Computed values

CsPtSn4 [I4/mcm] by PBE -> volume 33.4 Å³/atom
rhombohedral Cl₆MgNaY [R3] by r²SCAN+rVV10 -> density 2.50 g/cm³, energy above competing phases 12 meV/atom, cohesive energy 4.10 eV/atom
tetragonal BCsN₂Rb₂ [P4₂/mnm], (101) slab by r²SCAN+rVV10 -> surface energy 0.39 J/m2
AgAl5Se8 [F-43m] by r²SCAN+rVV10 -> density 4.79 g/cm³, energy above competing phases 41 meV/atom, cohesive energy 3.98 eV/atom